Simulation summary

the gas-phase ion-pair formation e⁻ + MoF2Cl4 → MoF2Cl3⁺ + Cl⁻ + e⁻ by CCSD(T)//ωB97X-D3(BJ) (remark: not checked against measurements; some of this molecule's thresholds have a large triples correction) → Eth (thermochemical, 0 K) 7.28 eV
amorphous In-Zn oxide (In:Zn = 1:5), Zn atom (with a share of the trapped electrons; neighbours O at 2.01, 2.08 and 2.15 Å; nearest metal In at 2.61 Å; 5.16 Å from the defect) at interstitial H (charge -1; as a hydroxyl; nearest metals Zn at 2.3 Å, Zn at 2.5 Å, Zn at 2.5 Å, Zn at 2.5 Å and In at 2.8 Å) by DFT (r2SCAN) (remark: such values missed their lab check; a learned potential made the glass; it may ionize in a larger cell; metals trap two of the electrons, and in HSE06 such forms are almost never as stable as charge +1; includes a lasting rearrangement of the glass) → ⁶⁷Zn NQCC (C_Q) -15.4 MHz, ηQ 0.07
interstitial H near the interface of amorphous Al2O3 on monolayer MoS2, 0.4 Å into the monolayer MoS2 from interface 2, bonded to 1 S at charge +1, bonded to 1 S at charge -1 by HSE06+D3(BJ) (remark: one site in one model; this method missed its lab check; includes rebonding) → optical charge transition level from 0 to +1 with respect to the VBM of single-layer MoS₂, positive upward 0.67 eV, energy gained by relaxing the defect in charge state +1 from the geometry of charge state 0 0.94 eV, mass-weighted distortion ΔQ (+1/0) 3.6 amu^½ Å
bare a-HfO₂ modified by 2:1 F-for-O replacement (0.8/nm²), recoil ejection of Hf from the surface, kick along the outward normal to the Hf atom, which has 5 Hf-O and 1 Hf-F bonds to the surface and lies 1.08 Å below the highest atom, 1.19 nm² cell at 0 K, one trajectory after a recoil of 19.77 eV, the departing fragment being the kicked atoms with any ligands that hung on them, less any that have broken away by r²SCAN molecular dynamics (remark: a learned potential made the glass) → sphere-projected magnetic moment of the leaving fragment at 109.08 fs 0.00 Bohr magnetons, sphere-projected magnetic moment of the leaving fragment at 139.98 fs 0.00 Bohr magnetons, sphere-projected magnetic moment of the leaving fragment at 170.22 fs 0.00 Bohr magnetons, sphere-projected magnetic moment of the leaving fragment at 207.82 fs 0.00 Bohr magnetons, sphere-projected magnetic moment of the leaving fragment at 246.99 fs 0.00 Bohr magnetons
amorphous In-Ga-Zn-O (In:Ga:Zn = 1:4:1), O atom (bonded to 2 Ga and 1 Zn; 3.02 Å from the defect) at an O vacancy holding one H (charge +1; as H on metal; the missing O was bonded to 1 In and 2 Ga; nearest metals Ga at 2.1 Å, In at 2.5 Å, Ga at 2.6 Å, Ga at 3.2 Å and Ga at 3.4 Å) by HSE06 on r²SCAN geometries (remark: such values missed their lab check; a learned potential made the glass) → ¹⁷O quadrupolar coupling constant C_Q 4.84 MHz
monoclinic (P21/c) Hf0.5Zr0.5O2 with Gd on 12.5% of the cation sites and F on 6.25% of the anion sites, stress-free, one quasi-random Hf14Zr14Gd4O60F4 cell by hybrid DFT (HSE06) → εr^S (static, mean) 17.7, lowest principal clamped static permittivity ε^S 15.3, intermediate principal component of the static permittivity tensor (clamped) 18.4, highest principal static k value at fixed strain 19.5
wet-etch step in which aqueous F⁻ breaks the Si-Ge bond of the SiGe cluster model Si(GeH₃)(OH)₂-GeH₃, plus 4 explicit H2O, etchant conc. 1 M, proceeding associatively by r²SCAN-D4/SMD//B3LYP-D4 (remark: this method missed its lab check; the change with temperature is unreliable; ωB97M-V's barriers for Ge and SiGe are far above those from measured etch rates) → decadic logarithm of the Eyring–Polanyi rate per bond in s⁻¹ at 80 °C with etchant at 1 mol dm⁻³ 7.3
amorphous La2Si2O7, reaction Si-O + HBr → Si-Br + H-O of one molecule with one Si-O bond, at one 1.66 Å bond picked as typical, with the attacked Si bonded to 4 O, and the leaving O to 2 Si at an angle of 118° to the bond, with the molecule beside it, before it reacts by r²SCAN+rVV10 (remark: a learned potential made the glass; other bonds change too) → q_Bader(attacked Si) 3.22 e, Bader charge on the leaving O atom -1.65 e, Bader charge of the molecule-derived Br -0.13 e, Bader charge q(H) of the transferred atom 0.16 e
one adsorbed Cu atom on an Nb(100) substrate by transition-state theory on RPBE with r²SCAN+rVV10's prefactor (remark: the same calculation in r2SCAN+rVV10 missed its lab check on barriers; the prefactor is assumed, and may be tenfold off) → exchange rate per path with a surface atom at 25 °C 8.3e-06 s⁻¹, exchange rate per path with a surface atom at 100 °C 0.028 s⁻¹, exchange rate per path with a surface atom at 250 °C 290 s⁻¹, exchange rate per path with a surface atom at 400 °C 49000 s⁻¹
Co substituted on the Cu sublattice at the Al-terminated θ-CuAl₂(001) ‖ O-terminated α-quartz SiO₂(0001) coincidence interface, one solute atom per 1.08 nm², with SiO₂ strained 3.5% and -0.4% to fit a 3:5 surface-cell match at 15° rotation by DFT (r2SCAN) (remark: not checked against measurements; an idealized interface, with no sites tried inside the SiO2; the partner has distorted) → min E_seg vs. substitutional solute in bulk CuAl₂ (E_seg < 0: segregation favored) -0.44 eV
amorphous indium gallium oxide with an atomic In:Ga ratio of 1:2, O atom (bonded to 2 In and 2 Ga; 3.71 Å from the defect) at an O vacancy holding one H (charge +1; as H on metal; the missing O was bonded to 1 In and 3 Ga; nearest metals Ga at 1.9 Å, Ga at 1.9 Å, Ga at 2.2 Å, In at 2.3 Å and Ga at 3.4 Å) by LAK on r²SCAN geometries (remark: such values missed their lab check; a learned potential made the glass) → ¹⁷O quadrupolar coupling constant C_Q -2.45 MHz
N at the Σ3 (110) twist grain boundary in bcc W, interstitial, 1.17 solute atoms per nm² by r²SCAN + Landauer transport (remark: this method missed its lab check on pure metals' clean boundaries; the functionals differ widely on the added resistance; may not be converged) → added area-specific resistance vs. the undoped boundary -0.11 fΩ m², resistance-area product 1.40 fΩ m², mean reflection coefficient for electrons 52.9 %, G/A (Landauer) 0.3786 ×10¹⁵ S/m²